[optB88-vdW//rev-vdW-DF2] [CH3][N]1[Si]2[N]([CH3])[C]12[CH3]* → cyclo[C(CH3)(NCH3)N(CH3)Si]* step at the Co(0001) surface (remark: the same calculation in rev-vdW-DF2 missed its lab check; further bonds break past the saddle; the top lies below the separated reactants or products): transition-state energy relative to the adsorbed reactant = 0.52 eV
[harmonic transition-state theory on r2SCAN+rVV10//rev-vdW-DF2] CH3CH* dissociation to CH2CH* + H* on the RuAl(110) surface exposing both Al and Ru (remark: the same calculation in rev-vdW-DF2 missed its lab check on barriers; the slab's lower magnetic state isn't used): log10 of the forward rate coefficient in s⁻¹ at 200 °C = 12.3, log10 of the forward rate coefficient in s⁻¹ at 300 °C = 12.5, log10 of the forward rate coefficient in s⁻¹ at 400 °C = 12.6, 300 °C reverse rate constant per site at unit coverages, log10(k/s⁻¹) = 8.3
[r2SCAN+rVV10] CF2 adsorbed on AlN(0001), with OH on three in four of the top Al atoms and H2O on the rest, coverage 1.00 per nm², intact (remark: the slab has an unscreened polarization field; the surface is metastable, as it has a lower form; at best metastable, as a reacted form is lower in r2SCAN+rVV10): surface distortion energy = 0.13 eV, molecular deformation energy on adsorption = 0.01 eV, adsorbate-surface interaction energy E_int at the adsorbed geometry = -0.57 eV, E_ads,nl (nonlocal dispersion part of the adsorption energy) = -0.15 eV, change in zero-point energy upon adsorption = 0.05 eV, top harmonic vibrational wavenumber of the adsorbate = 1198 1/cm
[B3LYP-D4/C-PCM with 12 explicit outer waters] [Y(SO4)(OH)(H2O)6]⁰(aq), dodecahedral, singlet, ligand bound by 1 sulfuryl O; ligand, in any protonation state: sulfate: average Y–O bond length to the ligand's sulfuryl O atoms = 2.296 angstrom, mean yttrium–oxygen distance for coordinated OH⁻ = 2.245 angstrom, mean Y–O(H2O) bond length = 2.458 angstrom, n_HB donated to outer-shell waters = 7, H-bond count with outer waters (solute as acceptor) = 7
[HSE06 on r2SCAN geometries] amorphous In-Ga-Zn oxide (In:Ga:Zn = 1:3:6), O atom (bonded to 4 Zn; 3.81 Å from the defect) at an O vacancy (charge 0; the missing O was bonded to 1 Ga and 3 Zn; nearest metals Zn at 1.5 Å, Ga at 2.2 Å, Zn at 2.4 Å, Zn at 2.6 Å and Ga at 3.1 Å) (remark: such values missed their lab check; a learned potential made the glass; it may ionize in a larger cell): NQCC C_Q for ¹⁷O = 2.05 MHz
[DFT (PBEsol)] diffusion of the pair of substitutional Ti and a vacancy on Al sites along the Σ5 (310)[001] symmetric tilt grain boundary in CsCl-type RhAl (remark: not checked against measurements): E_segr vs the same defect in bulk RhAl (<0 = bound) = -0.81 eV
[r2SCAN ΔSCF on r2SCAN+rVV10 geometries] bare NiSi(010), in the setting Pnma, whose b is the shortest axis, Cl atom (in Cl4W; bonded to W, and to Ni of the surface; Cl-W 2.35 Å, Cl-surface Ni 2.43 Å) of reacted WCl5 (split into Cl4W (on Ni and Si) and Cl (on Si)), coverage 0.89 per nm² (remark: its lab check passed, but had no case like this; the thin slab distorts; the surface is metastable, as it has a lower form; other products may be lower): Cl 2p3/2 core-level binding energy relative to E_F (calibrated against one experimental peak) = 198.55 eV
[r2SCAN meta-GGA] monolayer In2Te3 in the α-In2Se3 structure, in a form with both metals fourfold, on its own relaxed lattice (remark: not checked against measurements): total-energy difference E − E(polar) = 78.53 meV per 5-atom cell
[one-shot HSE06 on r2SCAN+rVV10 orbitals and geometries] free-standing (100) slab of antipolar orthorhombic (Pbca) Hf0.5Zr0.5O2 with 6 cation layers, Miller indices referred to a 10.0 × 5.2 × 5.1 Å cell, alternating Hf and Zr planes, 2 HCl adsorbed per 27 Å² cell on each surface (remark: not checked against measurements; the bare film is only metastable; sensitive to the arrangement of H): ionization energy shift with respect to the bare film (referenced to the bulk band edge, average of both faces) = 1.01 eV
[r2SCAN meta-GGA] a-InZnO (In:Zn = 1:3), Zn atom (neighbours O at 1.96, 1.99 and 2.04 Å; H at 1.67 Å; nearest metal Zn at 2.83 Å; 1.67 Å from the defect) at an O vacancy holding two H (charge 0; as two H on metals; the missing O was bonded to 4 Zn; nearest metals Zn at 1.7 Å, Zn at 2.0 Å, Zn at 2.5 Å, Zn at 3.1 Å and Zn at 3.4 Å) (remark: not checked against measurements; a learned potential made the glass; includes a lasting rearrangement of the glass; with the core hole its sign may differ): ΔE_B(Zn 1s, initial state) with respect to the pristine-film Zn average = 0.82 eV, initial-state chemical shift of the Zn 1s XPS binding energy from the same atom's defect-free value = 0.72 eV
[DD-PBE0 on HSE06 geometries] rutile SnO2, Rh_Sn defect, charge +1, spin 1, about D2h symmetry, nucleus: Sn with 6 O at 2.06 to 2.07 Å, 4.77 Å from the atom with the most spin, mean of 4 alike: Voronoi spin population of the atom = 0.000 electrons
[rev-vdW-DF2] B occupying an interstitial site under the N-terminated (10-11) surface of epsilon-TaN, areal boron concentration 1.2 nm⁻², lowest-energy configuration with the atom in the first 2.15 Å below the surface (remark: this method missed its lab check on pure metals; metastable, as a structure with a displaced host atom lies over 1 eV lower): reaction energy ΔE for BH3(g) → absorbed B + 3/2 H2(g) (ΔE < 0 exothermic) = 1.35 eV, relative energy (on-surface boron taken as zero) = 1.86 eV
[DD-PBE0 on HSE06 geometries] quartz-type GeO2, S_O defect, charge +1, spin 1/2, about C1 symmetry, nucleus: O with 2 Ge at 1.73 to 1.75 Å, 3.02 Å from the atom with the most spin (remark: a lower, rearranged state exists): Fermi contact hyperfine coupling a_iso of ¹⁷O = -5.33 MHz, uniaxial hyperfine constant b of the oxygen-17 nucleus (A∥ = a + 2b) = -4.65 MHz, ¹⁷O quadrupole coupling constant = -7.41 MHz, Voronoi spin population of the atom = 0.025 electrons
[ωB97X-D3(BJ)] association complex formed by HfH2I2 and SiH4 in the gas phase before they exchange ligands to yield HfH3I and SiH3I, multiplicity: singlet: Si-I bond distance (bond that forms during the reaction) = 4.77 angstrom, Mayer bond order of the new Si–I bond made by the reaction = 0.00
[PBEsol + harmonic transition-state theory on rescaled r2SCAN geometries and vibrations] Ir1 Si1 [No. 62], S hopping between interstitial positions, via kick-out of Si by S, along the fastest direction [001], p(H2S) = p(H2) = 1 bar, assuming a dilute solution and no compound formation (remark: not checked against measurements; one saddle of the network is mostly a move of host atoms, with an assumed prefactor): log10 permeability in atoms/(m·s) at 100 °C = -43.4, log10 permeability in atoms/(m·s) at 400 °C = -15.3, log10 permeability in atoms/(m·s) at 800 °C = -2.2
[r2SCAN+rVV10] α-In2Se3-type monolayer of AlInTe3 (Te-Al-Te-In-Te from the bottom), relaxed from a polar start, tetrahedral metal below and octahedral metal above (remark: not checked against measurements; another form is lower than the polar one): closest Al–Te contact around 4-coordinate Al = 2.53 angstrom, longest Al–Te bond length (4-fold coordinated Al) = 2.71 angstrom, closest In–Te contact around 6-coordinate In = 2.86 angstrom, longest In–Te bond length (6-fold coordinated In) = 3.07 angstrom
[r2SCAN on r2SCAN+rVV10 geometries] fluorinated wurtzite ZnO(0001), with 5.6 bridging F per nm², C atom (in C2H3O2; bonded to 2 O and C) of reacted acetic acid (split into C2H3O2 (on Zn) and H (on F)), θ = 0.92 nm⁻² (remark: the slab has an unscreened polarization field; other products may be lower; less sure, as electrons probably drifted into a level that the hole pulls down): q_Bader(C) with the core hole (hole charge included) = 0.45 e, ΔN_Bader of the adsorbate (core-hole state minus ground state, overestimates charge transfer) = 0.31
[r2SCAN with a full core hole] a-InGaO (In:Ga = 3:1), O atom (neighbours Ga at 1.87 Å (which has 4 O), Ga at 1.92 Å (4 O), In at 2.33 Å (6 O), In at 2.34 Å (5 O); 2.58 Å from the defect) at an O vacancy (charge +2; the missing O was bonded to 2 In and 2 Ga; nearest metals Ga at 2.2 Å, Ga at 2.3 Å, In at 2.3 Å, In at 2.4 Å and Ga at 3.6 Å), broadened by 1 eV, energy scale aligned to the experimental peak of ZnO (remark: such values missed their lab check; a learned potential made the glass): O K-edge XANES onset energy at σ = 0.25 Mb = 532.42 eV, centroid energy of the O K-edge absorption spectrum between 528 and 548 eV = 538.69 eV, X-ray absorption peak energy E_p (O K edge, 1st of 3 peaks) = 533.9 eV, energy position of oxygen K-edge XANES peak 2 of 3 = 539.4 eV, O K-edge XANES peak position (peak 3 of 3) = 547.1 eV
[TASK] V_N–H complex near the SiO2/polar GaN interface, depth 5.9 Å in the GaN, N-polar (000-1) face against SiO2, interface 2 (remark: one site in one model; the passivant doesn't stay bonded at the defect; the same calculation in HSE06 missed its lab check): energy of the +2/0 transition level relative to the valence-band edge of GaN = 1.83 eV
[r2SCAN meta-GGA] Mg on Ga's site with added H near the interface of Si3N4 on the polar faces of GaN, depth 5.9 Å in the GaN, Ga-polar (0001) face against Si3N4, interface 1 (remark: one site in one model; not checked against measurements): final-minus-initial energy of the passivation reaction, exchanging atoms with molecular H2, at E_F = E_v + E_g/2 of GaN = 0.14 eV
[DD-PBE0 on HSE06 geometries] hexagonal La2O3, (Si_La–Sr_La) defect complex, charge +1, spin 1/2, about C1 symmetry, nucleus: Sr with 6 O at 2.40 to 2.78 Å, part of the defect, 5.51 Å from the atom with the most spin (remark: a lower, rearranged state exists): ⁸⁷Sr quadrupolar coupling constant C_Q = 82.3 MHz, Voronoi spin population of the atom = 0.000 electrons
[rev-vdW-DF2//r2SCAN+rVV10] low-cristobalite SiO2(101) carrying 4.9 single (Q³) SiOH groups per 100 Å², reaction O-SiH2(NEt2)* + N2H4 → O-SiH2(NHNH2)* + HNEt2 (co-reactant's ligand exchange; following O-H* + SiH2(NEt2)2 → O-SiH2(NEt2)* + HNEt2; the grafted Si is bonded to one O of the surface), A_cell = 1.63 nm² (remark: r2SCAN+rVV10 missed its lab check on barriers; a higher saddle may lie on the way; the by-product is still bonded): transition-state energy relative to the adsorbed products = 0.02 eV
[HSE06 on r2SCAN+rVV10 geometries] anatase cell of 16 TiO2 units with 1 Pb and 2 Ta occupying Ti positions, most stable configuration found, fully relaxed cell (remark: the same calculation in r2SCAN+rVV10 missed its lab check; the rutile cell can't hold a distortion that may lower it; these methods wrongly put other TiO2 phases below rutile): total energy referenced to the rutile polymorph = -111.2 meV per formula unit
[DFT-LDA] rutile TiO2 with 1 Ti replaced by Al and 1 interstitial hydrogen in a supercell of 8 formula units, (101) epilayer commensurately strained on MoO2, most stable atomic arrangement identified, sp. gr. P1, crystallographic axes of ideal rutile (remark: not checked against measurements; for one orientation of the dopants; the film keeps a shear from its dopants' order): a = 4.673 angstrom, unit cell parameter b = 4.735 angstrom, length of lattice vector c = 2.885 angstrom